Computed values

Y2MnFeO6 (space group P21/c), element: Mn / PBEsol+U+V (U and V by linear response) / largest magnetic moment on any atom calculated with PBEsol+U+V 3.85 μB
TlSr<sub>2</sub>MnO<sub>5</sub> (space group Ima2, No. 46), element: Mn / PBEsol+U+V (U and V by linear response) / largest magnetic moment on any atom calculated with PBEsol+U+V 3.21 μB
Fe9O10 (space group P-1), element: Fe / PBEsol+U+V (U and V by linear response) / largest magnetic moment on any atom calculated with PBEsol+U+V 3.87 μB
CsNi<sub>3</sub>F<sub>12</sub> (space group P-3, No. 147), element: Ni / PBEsol+U+V (U and V by linear response) / largest magnetic moment on any atom calculated with PBEsol+U+V 2.14 μB